* amorphous Ga-Zn oxide (Ga:Zn = 1:5), O atom (neighbours Zn at 1.89 Å (which has 4 O), Zn at 1.97 Å (4 O), Zn at 2.01 Å (4 O), Zn at 2.06 Å (5 O)), defect-free, quenched sample 1, 1 eV broadening, energy scale calibrated to ZnO's measured peak: r2SCAN with half a core hole (remark: not checked against measurements; a learned potential made the glass) peak cross-section of the O K-edge absorption (1st of 2 peaks) 1.20 Mb, peak cross-section of the O K-edge absorption (2nd of 2 peaks) 0.51 Mb